Calculations on neutral Se on the S site (SeS) (site 2 of 3) in TiMoS3Se (space group #156) (24-atom host supercell) with r²SCAN+D3(BJ) (remark: doubtful) yield a N(E) within ~0.4 eV of EF of 0.262 states/eV per atom. With GGA-PBE, we obtain for Hf replacing Zr (HfZr) (11-fold site) in Zr6CuBi2 (space group #189) (5.56% Hf doping) a N(E) within ~0.4 eV of EF of 0.809 states/eV per atom. With optB86b-vdW, we obtain for IrPtO4 (space group #65) a N(E) within ~0.4 eV of EF of 0.572 states/eV per atom and a maximum spin magnetic moment on a single atom of 0.000 μB. Calculations on Ti4Ta2NbMoC8 (space group #6) with LAK yield a N(E) within ~0.4 eV of EF of 0.294 states/eV per atom. Calculations on SrLiSn (space group P63/mmc) with r²SCAN+rVV10 yield a N(E) within ~0.4 eV of EF of 0.157 states/eV per atom. With GGA-PBEsol, we obtain for a neutral C vacancy defect (Va_{C}) (site 2 of 4) in VSi3C4 (space group #156) (32-atom host supercell) a N(E) within ~0.4 eV of EF of 0.276 states/eV per atom, a spin polarisation near the Fermi level of 17.90 %, a cell spin magnetic moment of 3.805 μB and a maximum spin magnetic moment on a single atom of 1.237 μB. Calculations on PtCuS2 (space group #123) with LAK (remark: doubtful) yield a N(E) within ~0.4 eV of EF of 0.520 states/eV per atom. With GGA-PBE, we obtain for IrNi2CuPtAl5 (space group #8) a N(E) within ~0.4 eV of EF of 0.365 states/eV per atom and an energy relative to the composition-weighted average of IrNi2Cu2Al5 and IrNi2Pt2Al5 in their Cm forms of 2.652 meV atom⁻¹. With GGA-PBE, we obtain for P replacing Sn (PSn) in SnGe3 (space group #156) (11.1% P doping) a N(E) within ~0.4 eV of EF of 0.163 states/eV per atom. Calculations on N replacing C (NC) in Hf2CSn MAX phase (12.5% N doping) with GGA-PBEsol yield a N(E) within ~0.4 eV of EF of 0.345 states/eV per atom. Calculations on CoNi2S4 (space group #141) with GGA-PBEsol yield a N(E) within ~0.4 eV of EF of 0.510 states/eV per atom. Calculations on Zr replacing Hf (ZrHf) in HfMoN2 (space group #187) (25% Zr doping) with LDA (remark: doubtful: differences from other cells or methods may come from unequal k-meshes, smearings or other settings) yield a N(E) within ~0.4 eV of EF of 0.540 states/eV per atom.